| Crystal | Space group | Theory | Result |
|---|---|---|---|
| AuNaCl₆ | C2/m, No. 12 | r²SCAN+rVV10 shifted to the HSE06 gap | index of refraction at 33° to the a-axis for a wavelength of 589 nm 1.59; index of refraction for b-polarized light (589 nm) 1.95; n at 589 nm along the indicatrix axis 12° from the crystallographic c axis 2.06 |
| LaCaBaSbO₆ | P1̄, No. 2 | r²SCAN shifted to the HSE06 gap | RI at 589 nm (vibration direction 44° from b) 1.93; n at 589 nm along the indicatrix axis 19° from the crystallographic c axis 1.94; index of refraction at 40° to the a-axis for a wavelength of 589 nm 1.96 |